DFT results

- non-crystalline Ga2O3, O vacancy holding one H (charge 0; as H on metal; the missing O was bonded to 3 Ga; nearest metals Ga at 2.0 Å, Ga at 2.1 Å, Ga at 2.1 Å, Ga at 3.0 Å and Ga at 3.2 Å): hybrid DFT (HSE06) (remark: not checked against measurements; a learned potential made the glass) energy relative to the average of the states with one more and one fewer electron (positive means this form is never stable) 0.86 eV
- ordered Hf0.5Zr0.5O2 [No. 7], complex of nitrogen substituting for oxygen and scandium substituting for hafnium, polar orthorhombic phase, Hf and Zr in alternate (001) planes, charge +1, spin 1/2, on the O site with 2 Hf and 1 Zr at a mean 2.11 Å, about C1 symmetry, nucleus: Zr with 7 O at 2.04 to 2.44 Å, 3.25 Å from the atom with the most spin: DD-PBE0 on HSE06 geometries C_Q(⁹¹Zr) -58.1 MHz, local spin population from Voronoi analysis 0.009 electrons
- hydroxylated m-ZrO2(-111) slab with 4.5 bridge-bonded OH per nm² of surface, F atom (bonded to C; one of 2 alike) of intact adsorbed CHF3, at a coverage of 0.75/nm²: r²SCAN ΔSCF on r²SCAN+rVV10 geometries (remark: its lab check passed, but had no case like this) F 1s core ionization energy (relative to the vacuum level of the surface with no adsorbate, calibrated using one experimental peak) 693.69 eV
- bulk AlAs (F-43m) in which Ge substitutes for 6.25% of the As (N_Ge = 1.4×10²¹ cm⁻³), periodic charge-neutral doping, pristine r2SCAN lattice constants, SOC not included: DFT (r2SCAN) (remark: the same calculation in HSE06 missed its lab check) computed doping-induced band gap change between the host-like band edges -0.203 eV
- α-beryllia, lanthanum substituting for beryllium, charge state +1, free-carrier scattering neglected, directionally averaged: r²SCAN + T-matrix and Boltzmann transport (remark: this method missed its lab check on dopants that give free carriers; the defect's scattering is probably a little low) lattice thermal conductivity at 300 K for a defect concentration of 1 × 10¹⁷ cm⁻³ 351 W m⁻¹ K⁻¹, phonon thermal conductivity at 300 K and a defect density of 1 × 10¹⁸ cm⁻³ 337 W m⁻¹ K⁻¹, κ_lat(300 K) at a defect concentration of 1×10¹⁹ cm⁻³ 270 W m⁻¹ K⁻¹, lattice thermal conductivity κ_L (300 K, 1e20 defects/cm³) 111 W m⁻¹ K⁻¹, k_L (300 K, defect conc. 1e21 cm⁻³) 22.5 W m⁻¹ K⁻¹
- gas-phase reaction CH2CHNCCH2 → CH2CN + CH2CH: a collision-limit estimate on r²SCAN-D4//PBE0-D3(BJ) with Lindemann falloff (remark: not checked against measurements) log10 of the upper limit to the rate constant in s⁻¹ at 300 °C in 100 Pa of N2 -6.0
- W(110) surface with a (2×1) O overlayer at 0.5 ML occupying threefold hollow sites, removal of one surface atom as W(g), cell area 1.13 nm²: r²SCAN+rVV10 (remark: not checked against measurements; an upper bound) removal energy of the most easily removed site found, with surface species providing any ligands 9.83 eV
- a bilayer of GaSe-type GaInS2 (S-Ga-In-S from the bottom) with its upper layer shifted 1/6 of the cell's long diagonal from AbbA AccA stacking, sites lettered from the bottom, anions in capitals, AbbA BaaB is at 1/3: r²SCAN+rVV10 (remark: not checked against measurements) ΔE relative to AbbA BaaB stacking 45.14 meV per unit cell, interlayer gap Δz between the interfacial atomic planes 3.486 Å, ΔV (top vacuum − bottom vacuum) -769.8 mV
- ordinary Ge–Ge bond carrying an added F atom near the GeO2/Ge(001) interface, with the GeO2 nitrided, distance from interface 2 into the Ge: 1.1 Å: hybrid DFT (HSE06) (remark: one site in one model) total spin magnetic moment (q = +1) 0.00 μB, nearest-neighbor distance of the F atom, to Ge, charge state +1 1.942 Å, partial charge of the fluorine atom from intrinsic atomic orbitals, charge state +1 -0.53 e
- added Ir atom in a-GeO2, q = +1, mean over supercells: PBEsol on r²SCAN geometries (remark: not checked against measurements; a learned potential made the glass; a lower path may be missing; a saddle is unconfirmed) E_m for migration 10 Å away from the lowest-energy site 2.32 eV
- reaction HCl* → Cl* + H* on Si-terminated NbSi2(10-12) precovered with 5.2 Cl per nm², A = 1.53 nm²: rev-vdW-DF2 stretched Cl-H bond length in the TS geometry (bond breaking) 1.51 Å, TS imaginary mode frequency with a frozen slab (absolute value) 528 cm⁻¹, transition-state net Bader charge of the adsorbate -0.26 e, zero-point energy correction to the forward activation energy -0.10 eV
- Mo(110) with no preadsorbed species, band of the antisymmetric deformation of CH3 bonded to three Mo (the higher in wavenumber of 2 such; one mode per cell) at the reacting site after the step GaMe3 → GaMe2* + Me*, simulation cell of 1.1 nm²: r²SCAN+rVV10 (remark: not checked against measurements; the product may have lower forms) IR band intensity per simulation cell (electric field along the surface normal) 0.0 km/mol
- cubic ordered AlSb0.125As0.875 [No. 216], iron substituting for aluminum, ordered alloy, 16e, first shell of 3 As and 1 Sb at 2.49 Å on average, atoms exchanged with elemental reservoirs: hybrid DFT (HSE06) (remark: a hybrid suits this metal reservoir poorly; not checked against measurements) midgap formation energy 1.49 eV, q minimizing the formation energy E_f(q) at E_F = E_g/2 above the VBM -1 e, E_form at the VBM (q = 0) 1.54 eV, E_form at the VBM (q = -1) 2.32 eV
- rhombohedral indium gallium zinc oxide (ZnInGaO4) [No. 160], silver substituting for zinc, ordered structure, +1 charge state: hybrid DFT (HSE06) (remark: its small supercell probably lowers the symmetry) d_NN(Ag–O) 1.98 Å, spring constant for stretching between silver and the closest oxygen atom 11.0 eV/Å², distance between Ag and its 2nd closest neighboring O atom 2.02 Å, bond-stretching force constant between silver and its 2nd closest oxygen atom 8.5 eV/Å², distance from Ag to each of its 3rd to 4th closest O neighbors 2.14 Å, radial force constant per pair for the 3rd to 4th shortest Ag–O distances 4.0 eV/Å²
- B substituted at the Ru position in non-crystalline Ru46W28N26, average over sites: DFT (r2SCAN) (remark: not checked against measurements; a learned potential made the glass; only 2 sites gave a value) ΔE_sub, reference: bulk B, bulk Ru -0.18 eV
- Li/Hf co-substituted wurtzite GaN with cation-site fractions of 12.5% Li and 25% Hf, σ = 0, Ga30Hf12Li6N48 SQS (one configuration), lowest path found for P reversal of 48 f.u., no constraint on the path: HSE06 on r²SCAN+rVV10 geometries (remark: not checked against measurements) transition-state energy for polarization switching, relative to the initial polar state 62.0 meV per formula unit
- oxygen vacancy close to the interface between SiO2 and the polar faces of 4H-SiC (model 3), d = 3.8 Å into a-SiO2 from interface 1, 4H-SiC(0001) Si face / a-SiO2, 2 Si nearest neighbors: DFT (r2SCAN) (remark: one site in one model; shallow levels aren't counted; includes a wider rearrangement of the stack; its rebonding leaves an atom further out short of a bond) stable charge state at the VBM of 4H-SiC 2 e, defect charge state with the Fermi level at the conduction band edge of 4H-SiC 0.00 e
- bare monoclinic HfO2(-111), band of the antisymmetric Hf-O stretch of O bonded to four Hf (one mode per cell) at the reacting site after the step HfCl3* → HfCl2* + Cl* (earlier: HfCl4 dissociates at its bond to Cl), 1.3 nm² cell: rev-vdW-DF2 (remark: the product may have lower forms) bond length averaged over the stretching bonds 2.115 Å
- wurtzite AlN with Ca on 4.17% of the cation sites and Sn on 4.17% of the cation sites, stress-free, one quasi-random Al44Ca2Sn2N48 cell, uniform polarization reversal through the layered hexagonal structure: DFT-PBEsol (remark: the same calculation in r2SCAN+rVV10 missed its lab check; real films switch at far lower fields) intrinsic switching field from the maximum slope of the energy path, forward 26.3 MV/cm, theoretical intrinsic coercivity from the steepest slope of the polarization-reversal path, backward 26.6 MV/cm
- Cl adatom on Al-terminated NiAl(100): r²SCAN+rVV10//rev-vdW-DF2 (remark: the same calculation in rev-vdW-DF2 missed its lab check) adsorption energy, with more negative values meaning stronger binding -4.45 eV, formation energy (reference species: HCl(g), H2(g)) -2.18 eV
- amorphous gallium zinc oxide with an atomic Ga:Zn ratio of 2:1, Ga atom (neighbours O at 1.81, 1.83, 1.86 and 1.87 Å; nearest metal Zn at 3.13 Å; 6.2 Å from the defect) at an O vacancy holding one H (charge 0; as H on metal; the missing O was bonded to 2 Ga and 1 Zn; nearest metals Ga at 1.8 Å, Ga at 1.8 Å, Zn at 2.2 Å, Ga at 3.0 Å and Zn at 3.1 Å): LAK on r²SCAN geometries (remark: not checked against measurements; a learned potential made the glass; the isotropic part lacks core polarization; this form is never the stable one in HSE06) isotropic component of the ⁶⁹Ga hyperfine coupling tensor 42.5 MHz, smallest-magnitude principal value of the ⁶⁹Ga hyperfine tensor 40.6 MHz, ⁶⁹Ga hyperfine tensor eigenvalue of second-largest magnitude 41.0 MHz, principal ⁶⁹Ga hyperfine coupling constant of largest magnitude 45.8 MHz
- hydroxyl-terminated bixbyite In2O3(111) with 3.4 bridging OH groups per square nanometer, surface O atom (bonded to In, and to Zr of the adsorbate; 0.6 Å above the adsorbate-free surface's top heavy atom) beside the adsorbed product of the step O-H* + ZrCp(NMe2)3 → O-Zr(C5H5)(NMe2)2* + HNMe2, at a coverage of 0.56/nm²: PBEsol ΔSCF on r²SCAN+rVV10 geometries (remark: its lab check passed, but had no case like this; the product may have lower forms) O 1s core ionization energy (relative to the vacuum level of the surface with no adsorbate, calibrated using one experimental peak) 534.31 eV, O 1s CLS relative to the substrate component 0.26 eV
- reaction of the HF2⁻ anion with Si(OH)2F–OSi(OH)3 (model compound for SiO2) that cleaves the Si–O linkage in water, no additional explicit H2O molecules, 1 mol/L etchant, associative route: PBE0-D3(BJ)/SMD//B3LYP-D4 (remark: this method missed its lab check; with so few waters the separated reactants lie too high, so the etchant seems too reactive) Gibbs free energy of the reactant complex relative to the separated reactants at 25 °C -17.4 kJ/mol, Gibbs free energy change at 25 °C from the separated reactants to transition state 1 (Si-F bond-forming step) 8.7 kJ/mol, free energy of the adduct intermediate relative to the isolated reactants at 25 °C -8.9 kJ/mol, relative Gibbs energy of TS2 (Si-O cleavage and H transfer, 25 °C, separated reactants = 0) 25.2 kJ/mol, ΔG of the product complex vs. separated reactants (25 °C) -28.0 kJ/mol
- amorphous In-Zn oxide (In:Zn = 5:1), O atom (neighbours In at 2.08 Å (which has 6 O), In at 2.10 Å (5 O), In at 2.14 Å (6 O); 2.75 Å from the defect) at interstitial H (charge -1; as H on metal; nearest metals In at 1.9 Å, In at 2.0 Å, Zn at 2.7 Å, In at 3.2 Å and In at 3.4 Å): DFT (r2SCAN) (remark: such values missed their lab check; a learned potential made the glass; usually not the lowest form at this charge) ¹⁷O C_Q 3.93 MHz, quadrupolar asymmetry parameter η_Q 0.22
- wurtzite ZnO [P63mc], Sb on Zn's site, net spin 0 μB at charge +3 and 1 μB at charge +2, in a metastable form at charge +3: HISS (remark: one charge is never the lowest (negative U); from an extrapolated curve; such barriers missed their lab check, and real ones can be far lower) classical thermal barrier for electron capture from the 1D configuration-coordinate model, starting charge state +3 0.13 eV, E_b (Marcus), electron capture, q = +3 0.06 eV, activation barrier for capture of a hole at charge +2, Marcus model 0.19 eV
- amorphous In-Ga-Zn oxide (In:Ga:Zn = 1:3:2), O atom (bonded to 1 In, 1 Ga and 2 Zn; 2.85 Å from the defect) at an O vacancy holding one H (charge +1; as H on metal; the missing O was bonded to 2 In and 1 Ga; nearest metals In at 1.9 Å, In at 2.1 Å, Ga at 2.8 Å, Zn at 3.3 Å and Ga at 3.4 Å): DFT (r2SCAN) (remark: not checked against measurements; a learned potential made the glass; without the cell's charged background, about 0.2 eV higher per unit of positive charge; with the core hole its sign may differ) initial-state O 1s core-level binding energy shift relative to the O average in the defect-free film 0.50 eV, O 1s binding energy shift in the initial-state approximation, relative to the same atom without the defect 0.03 eV
- CoAl(001)/PbZr0.5Ti0.5O3(001)/CoAl(001) capacitor (P4mm film, Co-terminated electrodes) under short-circuit boundary conditions, 16 cation planes thick, ending in (Zr,Ti)O2 below and PbO above, ordered alloy, CsCl-type CoAl strained to fit the film, abrupt single-domain model, polarized toward the top interface, at the interface that the polarization points toward: r²SCAN+rVV10 (remark: not checked against measurements) distance along the interface normal from the film's last cations to the 1st electrode layer 1.96 Å, intralayer buckling of the electrode's 1st layer 0.22 Å, σ_Bader (electrode half next to the interface) 0.02 e/nm², ⟨q_Bader⟩ of the film's outermost O atoms -1.20 e, maximum height of the film's O atoms above its outermost cation plane -0.15 Å
- Q³ α-cristobalite SiO2(101) surface (4.9 SiOH nm⁻²), band of the O-H stretch of OH bonded to Si (2 modes per cell) at the reacting site after the step O-Hf(C5H5)2Cl* + H2O → O-Hf(C5H5)2(OH)* + HCl (earlier: HfCp2Cl2 binds at O-H and loses Cl as HCl), simulation cell of 1.6 nm²: r²SCAN+rVV10 (remark: not checked against measurements; the product may have lower forms) IR band intensity per simulation cell (electric field along the surface normal) 44 km/mol
- Al(CH3)2 on Al/Cu-terminated θ-CuAl2(101): rev-vdW-DF2 q_ads (Bader) 0.48 e, ΔΦ upon adsorption (1 adsorbate per 1.41 nm²) -0.03 eV, wavenumber of the stiffest harmonic adsorbate mode 3000 cm⁻¹
- GaN(0001)–Al2O3 interface structure, O vacancy with added 2 H (charge 0; 0.7 Å into the amorphous Al2O3 from the interface at the Ga face (0001) of GaN; nearest its centre are H at 0.9 Å, H at 1.4 Å and Ga at 1.6 Å) in a stack: PBEsol on HSE06 geometries (remark: atoms' shifts narrowly missed their lab check; one small model of the interface; the glass has partly ordered) change in initial-state O 1s binding energy caused by the defect at one atom 3.2 Å from its centre 0.07 eV, initial-state O 1s core-electron binding energy shift (ΔCEBE) induced by the defect on one atom lying 3.4 Å from its centre, the lower in value of 2 classes at that radius -0.17 eV, initial-state ΔBE(O 1s) due to the defect (single atom, higher ΔBE of 2 site types 3.4 Å from defect center) 0.04 eV, change in initial-state Ga 2p binding energy caused by the defect at one atom 3.4 Å from its centre -0.07 eV, change in initial-state Ga 2p binding energy caused by the defect at one atom 3.9 Å from its centre -0.03 eV, change in initial-state O 1s binding energy caused by the defect at one atom 3.9 Å from its centre 0.41 eV
- amorphous indium gallium zinc oxide (In:Ga:Zn = 3:2:1 in atomic ratio) with interstitial hydrogen, 174-atom cell, configuration 8, Fermi energy at the conduction band edge, ½H2 reference: DD-PBE0 (remark: a learned potential made the glass; not checked against measurements; includes a lasting rearrangement of the glass) defect formation energy at the lowest-energy site (q = -1, OH beside two trapped electrons) -0.34 eV
- amorphous gallium zinc oxide with an atomic Ga:Zn ratio of 5:1, Ga atom (bonded to 4 O; 3.95 Å from the defect) at an O vacancy (charge 0; the missing O was bonded to 3 Ga; nearest metals Ga at 1.4 Å, Ga at 1.6 Å, Ga at 2.0 Å, Ga at 2.8 Å and Zn at 3.1 Å): DFT (r2SCAN) (remark: not checked against measurements; a learned potential made the glass; with the core hole its sign may differ) initial-state Ga 1s core-level binding energy shift relative to the Ga average in the defect-free film 0.09 eV, Ga 1s binding energy shift in the initial-state approximation, relative to the same atom without the defect 0.17 eV